{"compound": "AgMgSbO4", "space_group": "I-4", "method": "r2SCAN", "lowest optical phonon at the zone centre (negative if imaginary) [cm⁻¹]": 56.83}
{"compound": "MgBi4O8", "space_group": "P-1", "system": "+1% (001) biaxial strain", "method": "PBEsol", "lowest optical phonon at the zone centre (negative if imaginary) [cm⁻¹]": 53.88}
{"compound": "Mo2Ru3Ir2Rh", "space_group": "Amm2", "method": "PBEsol", "lowest optical phonon at the zone centre (negative if imaginary) [cm⁻¹]": 118.0, "electron-phonon coupling constant λ": 0.257, "electrons' mean free path at 300 K [nm]": 13.40}
{"compound": "MgLaAg2Al", "space_group": "I-4m2", "method": "r2SCAN", "lowest optical phonon at the zone centre (negative if imaginary) [cm⁻¹]": 78.03}
{"compound": "tetradymite (Bi2Te2S)", "space_group": "R-3m", "system": "+2.4% [11-20]/[0001] shear strain", "method": "r2SCAN+rVV10", "lowest optical phonon at the zone centre (negative if imaginary) [cm⁻¹]": 35.23}
{"compound": "Cs4RbCuO2Te", "space_group": "P4/mmm", "method": "HSE06", "lowest optical phonon at the zone centre (negative if imaginary) [cm⁻¹]": 29.86}
{"compound": "TeAsBr", "space_group": "P3m1", "system": "on the lattice of TeAsCl", "method": "PET-MAD-S 1.6+D3(BJ) (machine-learned potential)", "lowest optical phonon at the zone centre (negative if imaginary) [cm⁻¹]": 80.40}
{"compound": "InAl3Ga3P4Sb3", "space_group": "Cm", "system": "-1.5% (001) biaxial strain", "method": "HSE06", "lowest optical phonon at the zone centre (negative if imaginary) [cm⁻¹]": 40.60}
{"compound": "Sn3Te2Se", "space_group": "P-3m1", "method": "HSE06", "lowest optical phonon at the zone centre (negative if imaginary) [cm⁻¹]": -52.39}
{"compound": "BeZnS2", "space_group": "P-4m2", "system": "-1.5% (001) biaxial strain", "method": "PBEsol", "lowest optical phonon at the zone centre (negative if imaginary) [cm⁻¹]": 142.8}
{"compound": "TaSe2 (tantalum(IV) selenide)", "space_group": "R-3m", "system": "uniaxial strain ∥ [11-20]: -2.25%", "method": "r2SCAN+D3(BJ)", "lowest optical phonon at the zone centre (negative if imaginary) [cm⁻¹]": 152.7}
{"compound": "Rb2CsKAg4S4", "space_group": "C2/m", "system": "+2% biaxial strain in the (100) plane", "method": "PBEsol", "lowest optical phonon at the zone centre (negative if imaginary) [cm⁻¹]": 45.85}
{"compound": "NbO2F (niobium dioxide fluoride)", "space_group": "Cc", "method": "LDA", "lowest optical phonon at the zone centre (negative if imaginary) [cm⁻¹]": 101.6}
{"compound": "ZnTlAsSe", "space_group": "R3m", "method": "PBEsol", "lowest optical phonon at the zone centre (negative if imaginary) [cm⁻¹]": 36.36}
{"compound": "rutile SnO2", "space_group": "P42/mnm", "system": "-3.6% biaxial strain in the (100) plane", "method": "r2SCAN", "lowest optical phonon at the zone centre (negative if imaginary) [cm⁻¹]": 136.2}
{"compound": "Cu2SiO4", "space_group": "I-42d", "method": "r2SCAN", "remark": "doubtful", "lowest optical phonon at the zone centre (negative if imaginary) [cm⁻¹]": 33.54}
{"compound": "Zr8Pd", "space_group": "I4/mmm", "system": "fixed Ta8Pd cell", "method": "r2SCAN", "lowest optical phonon at the zone centre (negative if imaginary) [cm⁻¹]": 13.83}
{"compound": "Sb2Se2Te", "space_group": "R-3m", "system": "+1.5% [11-20]/[0001] shear strain", "method": "rVV10", "lowest optical phonon at the zone centre (negative if imaginary) [cm⁻¹]": 41.52}
{"compound": "VMo", "space_group": "Fd-3m", "method": "HSE03", "lowest optical phonon at the zone centre (negative if imaginary) [cm⁻¹]": 241.8}
{"compound": "HfTi2SnC4", "space_group": "P3m1", "method": "SevenNet-0 (machine-learned potential)", "lowest optical phonon at the zone centre (negative if imaginary) [cm⁻¹]": 66.61}
{"compound": "AgAlO2", "space_group": "I-42d", "method": "HISS", "lowest optical phonon at the zone centre (negative if imaginary) [cm⁻¹]": 70.33}
{"compound": "Ni4Ag4Ge", "space_group": "I4/mmm", "method": "r2SCAN", "lowest optical phonon at the zone centre (negative if imaginary) [cm⁻¹]": 50.09}
{"compound": "Cs2Cd2SnTe4", "space_group": "C2/m", "method": "r2SCAN", "lowest optical phonon at the zone centre (negative if imaginary) [cm⁻¹]": 18.34, "mean electronic relative permittivity": 7.043, "long-wavelength refractive index (mean over directions)": 2.654}
{"compound": "NbMo4", "space_group": "R-3m", "system": "fixed VMo4 cell", "method": "PET-OMat-S (machine-learned potential)", "lowest optical phonon at the zone centre (negative if imaginary) [cm⁻¹]": 216.5}